formula & symmetry & case & functional & remark & result \\
\hline
RbFeIrAs2 & I-4m2 & - & GGA-PBEsol & doubtful & enthalpy of mixing ΔH$_{mix}$ from the I4/mmm end members RbIr$_2$As$_2$ and RbFe$_2$As$_2$ 0.018 meV atom⁻¹ \\
K2AgIrCl6 & P-3m1 & uniaxially strained by -0.5% along [1-100] & GGA-PBEsol & - & energy relative to the unstrained structure 0.045 meV atom⁻¹; σ (uniaxial, tension positive) -0.106 GPa \\